Simulation summary

Cs2HgSn (space group Cmcm), (311) surface; r²SCAN (remark: perhaps lowered by a distortion); surface energy: 0.29 J/m2
Ta-Mn-Al compound Ta<sub>2</sub>Mn<sub>3</sub>Al (space group R-3m, No. 166), (11-23) slab; r²SCAN; surface energy: 2.53 J/m2